crystal  symmetry  method  mean atomic volume [A^3/atom]
MgV5Ru6  No. 71  DFT-r2SCAN  13.4